Calculated properties

orthorhombic NbNi2 in Immm | DFT (PBEsol) | E_form -0.26 eV/atom
cubic Ba2InO6P in Fm-3m | DFT-LDA | E_form -2.62 eV/atom
hexagonal GaRu6Sn4Zn in P6/mmm | optB86b-vdW (remark: doubtful: it includes the strain energy of another functional's geometry) | E_form 0.12 eV/atom
trigonal Ge2Pb4SeTe5 in P3m1 | r2SCAN meta-GGA | E_form -0.34 eV/atom
tetragonal MnPt7 in I4/mmm | DFT (PBEsol) | E_form -0.16 eV/atom
tetragonal C2CuLi in P4/mmm | RPA@r²SCAN | E_form 0.24 eV/atom
hexagonal Co2MoRu3 in P-6m2 | r²SCAN+rVV10 | E_form 0.20 eV/atom
tetragonal CuPd3 in I4/mmm | HSE06 hybrid DFT | E_form -0.12 eV/atom
rhombohedral NSSc2 in R-3m | r²SCAN-L | E_form -2.05 eV/atom
CsRbLiAlH6 in P3m1 | r2SCAN meta-GGA | E_form -0.37 eV/atom
Ti2PtCuAl4 in Amm2 | TM (remark: doubtful: it includes the strain energy of another functional's geometry) | E_form -0.48 eV/atom
rhombohedral HgIn2O6Zn2 in R3m | BEEF-vdW (remark: doubtful: it includes the strain energy of another functional's geometry) | E_form -1.21 eV/atom